r2SCAN+rVV10 predicts that the band of the Al-O stretch of OH bonded to two Al (the lower in wavenumber of 2 such; 2 modes per cell) at the reacting site after the step O-H* + MoOCl4 → O-MoOCl3* + HCl on hydroxyl-covered (0001) face of alpha-Al2O3 with 15.3 bridged OH groups/nm² (slab model with a cell area of 1.4 nm²) (remark: such values missed their lab check in r2SCAN+rVV10; the product may have lower forms; less sure, as it couples to atoms that were held) has a harmonic wavenumber of the band's lowest mode of 669 cm-1 and a harmonic wavenumber of the band's highest mode of 677 cm-1.

r2SCAN+rVV10 predicts that the band of the wag of NH2 bonded to Si (mixed with the Si-N stretch of NH2 bonded to Si; 2 modes per cell) at the reacting site after the step N-H* + HfCl4 → N-HfCl3* + HCl on Si(100)-(2×1), with one NH2 and one H on each dimer, and every NH2 on the same side of the row (1.2 nm² cell) (remark: the product may have lower forms) has a harmonic wavenumber of the band's lowest mode of 478 cm-1, a harmonic wavenumber of the band's highest mode of 507 cm-1, a harmonic wavenumber (as seen by a field normal to the surface) of 505 cm-1 and a harmonic wavenumber (as seen by a field parallel to the surface) of 478 cm-1.